Computed values

Task: estimate the DFT (PBEsol) result for interstitial Ni in zinc-blende AlP (F-43m) (neutral).
Answer: nearest-neighbor Ni–P distance (4 P atoms) 2.38 angstrom, stretching force constant between nickel and each of its 4 nearest phosphorus atoms 2.0 eV/Å², nearest-neighbor Ni–Al distance (6 Al atoms) 2.74 angstrom and stretching force constant between nickel and each of its 6 nearest aluminum atoms 0.3 eV/Å²